| crystal | symmetry | theory | remark | transverse acoustic velocity vT in polycrystalline form [km s⁻¹] | Debye temperature derived from elastic moduli [K] |
|---|---|---|---|---|---|
| Co6IrGe4 | P3m1 | DFT (PBEsol) | - | 1.981 | 287.5 |
| tetragonal ordered ReCoPdGa₀.₅Al₀.₅ | P4̄m2, tetragonal | DFT (PBEsol) | - | 2.131 | 303.2 |
| tetragonal MnCo₂Al | P4/mmm, tetragonal | PET-OMat-S (machine-learned potential) | - | 3.673 | 539.1 |
| monoclinic HfGa₂F₈ | C2/m, monoclinic | DFT (PBEsol) | - | 2.056 | 282.3 |
| monoclinic ordered Zr₀.₅Ti₀.₅Si₀.₇₅Ge₀.₂₅Te | Pm, monoclinic | PET-MAD-S 1.6 (machine-learned potential) | doubtful: it relaxed to a cell whose proportions differ from the given one's by over 8% | 2.254 | 263.8 |
| TaW7 | C2/m | DFT (PBEsol) | - | 2.768 | 365.9 |
| trigonal B₆P₃AsSb₂ | P3m1, trigonal | r2SCAN meta-GGA | - | 5.183 | 701.1 |
| cubic Ir₄N | Pm3̄m, cubic | DFT (PBEsol) | doubtful: two programs disagree under PBEsol | 1.942 | 277.5 |